First-principles data

The F_C defect in carbon (Fd-3m) (charge -1, spin 1, about C3v symmetry, nucleus: C with 4 C at 1.54 to 1.56 Å, 2.56 Å from the atom with the most spin, mean of 6 alike) was studied in DD-PBE0 on HSE06 geometries, where its isotropic ¹³C hyperfine coupling constant equals 4.24 MHz, its ¹³C anisotropic hyperfine parameter b (A∥ = a + 2b) equals 0.64 MHz and its Voronoi spin population of the atom equals 0.006 electrons.
O on C's site next to a vacancy of C in 4H-SiC (P63mc) (4H polytype, charge -1, spin 1/2, on the hexagonal site of C and the quasi-cubic site of C, about Cs symmetry, nucleus: C with 4 Si at 1.88 to 1.97 Å, 4.01 Å from the atom with the most spin, mean of 2 alike) was studied in HSE06, where its isotropic ¹³C hyperfine coupling constant equals 38.1 MHz, its ¹³C anisotropic hyperfine parameter b (A∥ = a + 2b) equals 2.57 MHz, its Voronoi spin population of the atom equals 0.038 electrons, its PAW-sphere s spin population of the atom equals 0.005 electrons and its l = 1 component of the spin population in the atom's PAW sphere equals 0.013 electrons.
Within PBEsol on HSE06 geometries, C on Si's site in β-Si3N4 (P63/m) (charge -1, spin 1/2, about C1 symmetry, nucleus: C with 3 N at 1.44 to 1.46 Å, part of the defect and with the most spin) (remark: this charge is never the stable one) is found to have an isotropic ¹³C hyperfine coupling constant of 134 MHz, a ¹³C anisotropic hyperfine parameter b (A∥ = a + 2b) of 67.1 MHz and a Voronoi spin population of the atom of 0.554 electrons.
The C_O–F_O pair in monoclinic gallia (charge 0, spin 1/2, on the O site with 3 Ga at a mean 1.91 Å and the O site with 3 Ga at a mean 1.87 Å, about C1 symmetry, nucleus: C with 3 Ga at 1.87 to 1.89 Å, part of the defect and with the most spin) was studied in HSE06 (remark: this charge is never the stable one), where its isotropic ¹³C hyperfine coupling constant equals 79.5 MHz, its ¹³C anisotropic hyperfine parameter b (A∥ = a + 2b) equals 70.5 MHz, its Voronoi spin population of the atom equals 0.814 electrons, its PAW-sphere s spin population of the atom equals 0.025 electrons and its l = 1 component of the spin population in the atom's PAW sphere equals 0.398 electrons.
Within DD-PBE0 on HSE06 geometries, the C_O defect in magnesia (charge 0, spin 1, about D3d symmetry, nucleus: C with 6 Mg at 2.18 Å, part of the defect and with the most spin) is found to have an isotropic ¹³C hyperfine coupling constant of 9.48 MHz, a ¹³C anisotropic hyperfine parameter b (A∥ = a + 2b) of -33.9 MHz and a Voronoi spin population of the atom of 1.462 electrons.
The B_Si–C_O pair in quartz (silicon dioxide) (P3_221) (charge -1, spin 1, about C1 symmetry, nucleus: C with 1 B at 1.59 Å and 1 Si at 1.78 Å, part of the defect and with the most spin) was studied in HSE06, where its isotropic ¹³C hyperfine coupling constant equals 82.8 MHz, its ¹³C anisotropic hyperfine parameter b (A∥ = a + 2b) equals -36.8 MHz, its Voronoi spin population of the atom equals 1.667 electrons, its PAW-sphere s spin population of the atom equals 0.052 electrons and its l = 1 component of the spin population in the atom's PAW sphere equals 0.795 electrons.
Within PBEsol on HSE06 geometries, the C_i defect in monoclinic zirconium oxide (P2_1/c) (charge +3, spin 1/2, about C1 symmetry, nucleus: C with 3 O at 1.35 to 1.39 Å and 3 Zr at 2.65 to 2.76 Å, part of the defect and with the most spin) (remark: this charge is never the stable one) is found to have an isotropic ¹³C hyperfine coupling constant of 380 MHz, a ¹³C anisotropic hyperfine parameter b (A∥ = a + 2b) of 53.3 MHz and a Voronoi spin population of the atom of 0.524 electrons.
Within r2SCAN on HSE06 geometries, C on O's site next to Si on Hf's site in monoclinic HfO2 (P21/c) (charge +1, spin 1/2, on the O site with 4 Hf at a mean 2.20 Å, about C1 symmetry, nucleus: C with 1 O at 1.44 Å, 1 Si at 1.85 Å and 2 Hf at 2.37 to 2.75 Å, part of the defect and with the most spin) (remark: this charge is never the stable one; in a test radical the isotropic part was over 25% off the all-electron value) is found to have an isotropic ¹³C hyperfine coupling constant of 169 MHz and a ¹³C anisotropic hyperfine parameter b (A∥ = a + 2b) of 71.2 MHz.